Calculated properties

1. alpha-Si3N4 [P31c], Al on Si's site, on the 6c site with 4 N neighbours at a mean 1.73 Å: DD-RSH-CAM shortest Al–N bond length, q = +1 1.79 angstrom, Δr(Al) from the lattice site, q = +1 0.07 angstrom, shortest Al–N bond length, q = 0 1.79 angstrom, Δr(Al) from the lattice site, q = 0 0.08 angstrom, shortest Al–N bond length, q = -1 1.81 angstrom, Δr(Al) from the lattice site, q = -1 0.02 angstrom